DFT results

1. Cu3KP3O8F6 (space group C2/c): r2SCAN+U number of 2p electrons per oxygen atom in filled states 5.1, occupied O 2p band center relative to the valence band maximum -3.17 eV, number of 2p electrons per fluorine atom in filled states 5.6, occupied F 2p band center relative to the valence band maximum -4.70 eV
2. Ba8Bi5At (space group I-4): r2SCAN+rVV10 Bader partial charge averaged over Ba sites 1.24 e, Bader partial charge averaged over Bi sites -1.82 e, Bader partial charge averaged over At sites -0.85 e
3. Yb2CuPo2O14S2 (space group P-1): r2SCAN+U abs(m_spin) on Yb (SOC) 0.86 Bohr magnetons, abs(m_spin) on Cu (SOC) 0.70 Bohr magnetons
4. BaSr2RhIn (space group P4/mmm): r2SCAN hyperbolic bandwidth 0.00 eV, mean interband ε″ (800–2500 nm) 17
5. Ir8MgSr3 (space group R3m): r2SCAN formation enthalpy -0.3 eV/atom
6. Pd2NiGa (space group Fm-3m): r2SCAN cell volume per atom 13 Å^3/atom
7. NpCu2K2Se4 (space group C2/m): r2SCAN+rVV10 shifted to the HSE06 gap calculated energy difference ΔE (absorption onset minus band gap) 0.29 eV, optical absorption edge at 10 μm⁻¹ (direct transitions only) 1.98 eV, coefficient of direct absorption for 589 nm light 8.6 per μm, limiting efficiency of a 0.5-micrometre-thick solar cell based on the direct absorption spectrum 23.2 %
8. gallium sesquisulfide (Ga2S3) (space group I41md): r2SCAN+rVV10 ratio of bulk modulus to shear modulus 1.60, longitudinal wave speed c_L 4.42 km/s, transverse sound velocity 2.58 km/s, Debye velocity 2.86 km/s, Debye temperature θ_D 296 K, κ_min 0.64 W/(m·K)